amorphous La$_2$Si$_2$O$_7$ with one added Na atom (electron chemical potential at midgap) was studied in HSE06 on r2SCAN geometries (remark: not checked against measurements; a learned potential made the glass), where its stable charge state q equals 1 e.

the reaction SiH2F* → SiHF* + H* on Ir(111) was studied in r2SCAN+rVV10//rev-vdW-DF2 (remark: not checked against measurements), where its ΔE$_{rxn}$ (species adsorbed separately) equals -1.27 eV.

Within rev-vdW-DF2, Br in place of one Ru atom in the top plane of the Ru(0001) surface (Br relaxes off the site) (remark: this method missed its lab check on pure metals) is found to have a ΔE for host + HBr(g) → host with Br replacing one Ru + ½ H$_2$(g) + Ru(s) of -0.60 eV and a solute segregation energy (zero at the corresponding site 4.2 Å deep, negative where this site is more stable) of -4.73 eV.

Within harmonic transition-state theory on optB88-vdW//rev-vdW-DF2, the loss of one Cl atom from adsorbed MoO$_2$Cl$_2$ to the Mo(110) surface, leaving MoO$_2$Cl* and Cl*, at a CH$_3$ precoverage of 7.1 per nm² (supercell area of 1.12 nm²) (remark: the same calculation in rev-vdW-DF2 missed its lab check on clean surfaces' barriers; the layer rearranges into a higher form than its reference, and a lower one may exist; may be too fast, as any rise to the separated fragments isn't counted) is found to have a log10(k$_f$/s⁻¹) at 200 °C of 9.6, a log10(k$_f$/s⁻¹) at 300 °C of 10.1, a log10(k$_f$/s⁻¹) at 400 °C of 10.5 and a log10 of the reactive sticking coefficient at 300 °C, neglecting site blocking by the layer of 0.0.

Within rev-vdW-DF2//r2SCAN+rVV10, the reaction 1/2 F2(g) → F(surface) on F-covered W(110) at a coverage of 1.2 F atoms/nm², starting from the clean surface (0.85 nm² supercell) (remark: r2SCAN+rVV10 missed its lab check) is found to have a mean energy change of the reaction on going from zero to this coverage of -3.88 eV.

the reaction SiH2F2* → SiH2F* + F* on Rh(111) was studied in r2SCAN+rVV10//rev-vdW-DF2 (remark: the same calculation in rev-vdW-DF2 missed its lab check; it probably has a faster way to split; only an estimate, as no saddle converged; the slab's lower magnetic state isn't used; a reactant or product has no intact minimum), where its saddle-point energy with respect to the gaseous reactant equals -0.32 eV.

MoO2Cl2 adsorbed on a full inhibitor layer of chlorotrimethylsilane (bound by SiMe3Cl + H* → SiC3H9* + HCl; 2.7 per nm²), less one molecule per cell, on amorphous Al$_2$O$_3$ surface bearing 7.2 OH groups per nm² (surface cell area 1.11 nm²) was studied in rev-vdW-DF2//r2SCAN+rVV10 (remark: not checked against measurements; one patch of a glass that a learned potential made; the slab has a lower form), where its energy of molecular adsorption, with negative values meaning bound equals -0.93 eV.

Within PBEsol on HSE06 geometries, a nearest-neighbor H$_{\mathrm{i}}$–C$_{\mathrm{i}}$ pair in c-Si (charge 0, spin 1/2, about C1 symmetry, nucleus: C with 1 H at 1.10 Å and 3 Si at 1.84 to 1.91 Å, part of the defect, 1.84 Å from the atom with the most spin) (remark: rough, as it's sensitive to the k-mesh) is found to have a carbon-13 contact hyperfine coupling of 3.38 MHz and an axial component b of the carbon-13 hyperfine tensor (A∥ = a + 2b) of 1.30 MHz.

the gas-phase reaction V(tBu)4 → VH(tBu)3 + Me2C=CH2 was studied in PBE0-D3(BJ), where its transition-state imaginary wavenumber (magnitude) equals 73 1/cm, its breaking C-H bond length in the transition state equals 2.150 Å, its breaking V-C bond length in the transition state equals 3.197 Å and its forming V-H bond length in the transition state equals 1.624 Å.

HF$_2$⁻-induced Si–N bond scission at the SiF$_2$-NH unit of the silicon nitride model ring SiF$_2$NH(SiH$_2$NH)$_2$ in water (associative attack at 1 molar etchant, with 3 more water molecules included explicitly) was studied in ωB97M-V/SMD//B3LYP-D4 (remark: this method missed its lab check), where its ΔG(separated reactants → product complex) at 25 °C equals -77.1 kJ mol⁻¹.

Within rev-vdW-DF2, CH$_3$/NbSi$_2$(10$\bar{1}$2) adlayer system with Si termination (supercell area of 1.53 nm²) (remark: not checked against measurements) is found to have an E$_{ads}$ per adsorbate at 0.7 nm⁻² (average, negative = bound) of -2.55 eV, an E$_{ads}$ per adsorbate at 2.6 nm⁻² (average, negative = bound) of -2.52 eV, an E$_{ads}$ per adsorbate at 3.9 nm⁻² (average, negative = bound) of -2.49 eV and an E$_{ads}$ per adsorbate at 5.2 nm⁻² (average, negative = bound) of -2.48 eV.

An O atom (bonded to 3 In; to 4 In without the defect; 2.79 Å from the defect) at interstitial H (charge +1; as a hydroxyl; nearest metals Zn at 2.6 Å, In at 2.7 Å, In at 2.7 Å, In at 2.9 Å and Zn at 2.9 Å) in amorphous In-Ga-Zn oxide (In:Ga:Zn = 5:1:6) was studied in DFT-r2SCAN (remark: such values missed their lab check; a learned potential made the glass), where its oxygen-17 quadrupolar coupling C_Q equals 4.77 MHz and its asymmetry parameter of the nuclear quadrupole interaction equals 0.20.

the breaking of the Si–C bond in Si(CH$_2$SiH$_3$)$_2$(OH)-CH$_2$SiH$_3$ (model cluster for SiC or SiCO) by aqueous HF (reactants plus 3 explicit H2O, etchant conc. 1 M, dissociative mechanism) was studied in ωB97M-V/SMD//B3LYP-D4 (remark: this method missed its lab check; the change with temperature is unreliable), where its effective activation Gibbs energy at 80 °C (maximum rise above the lowest preceding minimum, reactants included) equals 159.4 kJ mol⁻¹ and its decadic logarithm of the Eyring–Polanyi rate per bond in s⁻¹ at 80 °C with etchant at 1 mol dm⁻³ equals -10.7.

Within PBE0-D3(BJ)/SMD//B3LYP-D4, the oxidative attack of Br$_2$ on the In–Sb bond of the InCl$_2$(H$_2$O)–SbH$_2$ cluster model of InSb in water (+3 explicit H₂O, c(etchant) = 1 mol/L, stepwise oxidation, alternative to the most favorable path found) (remark: this method missed its lab check; rough, as a constrained structure stands in for a saddle; the vibrations don't confirm a saddle; the metal has fewer neighbors than in many solids, so may react far more easily than its film; the metal may hold too few waters; ωB97M-V's barriers on metals are below measured ones) is found to have an effective activation Gibbs energy at 25 °C (maximum rise above the lowest preceding minimum, reactants included) of 17.9 kJ mol⁻¹.

dissociation of adsorbed MoO$_2$ into MoO* and O* on Si-terminated Mo$_3$Si(110) was studied in rev-vdW-DF2 (remark: this method puts whole depositions too far uphill), where its ΔE$_{rxn}$ (species adsorbed separately) equals 0.81 eV.

The Pd$_{\mathrm{Al}}$ defect in 2H-AlN (neutral defect with 3 unpaired electrons, concentration 1 × 10²⁰ cm⁻³) was studied in r2SCAN + T-matrix and Boltzmann transport (remark: this method missed its lab check; leaves out scattering by the defect's spin or reorientation), where its mean inverse phonon lifetime at 2 THz from the defect mass difference alone equals 1.3 ns⁻¹, its mean inverse phonon lifetime at 3 THz from the defect mass difference alone equals 11 ns⁻¹, its mean inverse phonon lifetime at 4 THz from the defect mass difference alone equals 83 ns⁻¹, its mean inverse phonon lifetime at 6 THz from the defect mass difference alone equals 170 ns⁻¹, its mean inverse phonon lifetime at 8 THz from the defect mass difference alone equals 59 ns⁻¹ and its mean inverse phonon lifetime at 12 THz from the defect mass difference alone equals 67 ns⁻¹.